Calculated properties

Q: What does rev-vdW-DF2 give for Zr(N(CH3)2) adsorbed on Si-terminated ZrSi2(021) (axes c < a < b)?
A: The d(Zr_ads–Si_surf), shortest is 2.68 Å, the shortest zirconium-zirconium bond from adsorbate to surface is 3.11 Å, the adsorbate Zr–N bond length is 2.04 Å and the adsorbate C–N bond length is 1.45 Å.